When a surface Hf atom (bonded to 6 O, and to O of the adsorbate; 1.8 Å below the adsorbate-free surface's top heavy atom) beside the adsorbed product of the step (O)2Hf(NEtMe)2* + H2O → (O)2Hf(NEtMe)(OH)* + HNEtMe (earlier: Hf(NEtMe)4 binds at O-H and loses NEtMe as HNEtMe, then the grafted group loses NEtMe as HNEtMe to another O-H) on hydroxylated (1̄11) face of monoclinic-phase HfO₂ bearing 2.3 terminal and 2.3 bridging OH groups per square nanometer (coverage 0.76 per nm²) is calculated with HSE06 ΔSCF on r2SCAN+rVV10 geometries (remark: its lab check passed, but had no case like this; its calibration, in a metal, may not carry over; the product may have lower forms; less sure for a transition metal in a compound), the core-level Hf 4f7/2 binding energy (from the vacuum level of the adsorbate-free surface, calibrated to one measured line) is 21.43 eV.
When a Hf atom (in C12H33HfN4; bonded to 4 N, and to 2 O of the surface) of reacted Hf(NEtMe)4 (turned into C12H33HfN4 (with H from the slab, on O)) on am-SiO₂ with a surface OH concentration of 4.1 per nm² (coverage 0.69 per nm²) is calculated with HSE06 ΔSCF on r2SCAN+rVV10 geometries (remark: its lab check passed, but had no case like this; one small patch, and a learned potential made the glass; the surface is metastable, as it has a lower form; its calibration, in a metal, may not carry over; other products may be lower; less sure for a transition metal in a compound), the core-level Hf 4f7/2 binding energy (from the vacuum level of the adsorbate-free surface, calibrated to one measured line) is 20.27 eV.